Computed values

## Li3PS4 in I-42m, under uniaxial strain of -1% in the [110] direction
PBEsol results
remark: doubtful
direction-averaged hole mass mh (harmonic mean): 1.323 mₑ